Simulation summary

* Cd3Sn2SeTe4 (R3m): PET-OMat-S (machine-learned potential) cell volume per atom 29.3 A^3/atom